## In2TeSe in P-3m1
HSE06 hybrid DFT results
computed energy gap: 0.9 eV

## La8P4Se3 in C2/m
r2SCAN+rVV10 results
elongation of the equilibrium crystal shape: 1
ECS flatness: 1
average surface energy of the equilibrium crystal shape: 0.78 J/m²
5 nm particle formation energy: -1.694 eV atom⁻¹

## La3SiN in Pnma, compare: mixture
DFT (PBEsol) results
PBEsol equilibrium volume: 24.17 Å³/atom
E_f (PBEsol): -0.887 eV atom⁻¹
PBEsol max. site moment: 0.00 Bohr magnetons

## PtOs5 in C2/m
r2SCAN meta-GGA results
average energy of a set of vacancies: 2.30 eV

## Ga2Sr3O6 in R3c
r2SCAN+U results
calculated density: 4.69 g/cm³
formation energy with respect to competing phases: 19 meV/atom

## Ta2BaO6 in P-31m
r2SCAN0 results
computed min. direct gap: 7.28 eV
calculated density: 7.08 g/cm³
formation energy with respect to competing phases: 15 meV/atom
experiment: Ta2BaO6 (hexagonal, P6/mmm): density 7.65 g/cm³ (experimental density); Ta2BaO6 (tetragonal, P4/mbm): band gap 3.8 eV

## MgTeO4 in P21/c
r2SCAN+rVV10 results
formation energy: -1.8 eV atom⁻¹

## SnBi4Te7 in P-3m1
HSE06 hybrid DFT results
computed min. direct gap: 0.66 eV
computed E_g^SOC: 0.10 eV